Computed values

Formula & System & Theory & Remark & net Ir loading per cycle at T = 100 °C [atoms/nm²] & net Ir loading per cycle at T = 300 °C [atoms/nm²] & net Ir loading per cycle at T = 400 °C [atoms/nm²] \\
\hline
(MeCp)Ir(CHD)–purge–(CH3)2NNH2–purge sequence for thermal ALD of Ir on Ir(111) & doses: 10 Pa for 2 s then 100 Pa for 10 s, with 5 s purges, chd: 1,3-cyclohexadiene & a mean-field microkinetic model on r2SCAN+rVV10//rev-vdW-DF2 (worse than guessing on published processes) & this model missed its lab check; the model has no sink for the precursor's carbon, so any that stays limits growth; no growth of Ir, with solid C favoured; that may be false, as this functional puts deposition too far uphill & 0.00 & 0.00 & 0.00 \\